| crystal | space group | case | functional | remark | result |
|---|---|---|---|---|---|
| CdI2-type SiS2 | - | Nb substitutional on Si, substitution level 1/9 | rVV10 | doubtful: the moment doesn't fit the electron count, so bands are partly filled on this k-mesh | net spin magnetisation per cell 0.779 μ_B; maximum local spin moment 0.320 μ_B |
| InCrS3 | - | Cl substitutional on S (next to 1 Cr and 2 In) in a sheet, substitution level 1/12 | PBEsol+SOC | - | net spin magnetisation per cell 13 μ_B; maximum local spin moment 3.383 μ_B; largest single-atom μ_orb (magnitude) 0.025 μ_B |
| monoclinic EuI2 | - | Cl substitutional on I (4-fold site), substitution level 1/16 | PBEsol | - | net spin magnetisation per cell 56 μ_B; maximum local spin moment 6.938 μ_B |
| Na6S2O9 | I4/mmm | N substitutional on O (6-fold site), substitution level 1/18 | mTASK | - | net spin magnetisation per cell 1 μ_B; maximum local spin moment 0.597 μ_B; median photon energy hν for optical transitions 15.42 eV |